{"formula": "aqueous [Ce(NO3)(H2O)7]²⁺ ion", "case": "capped square antiprismatic, doublet, ligand bound by 2 O; ligand, in any protonation state: nitrate", "xc": "B3LYP-D4/C-PCM with 12 explicit outer waters", "average Ce–O(ligand) bond length [Å]": 2.744, "average Ce–OH₂ bond length [Å]": 2.578, "count of donated hydrogen bonds to outer-sphere water": 14, "number of HOH···solute hydrogen bonds from the outer waters": 5}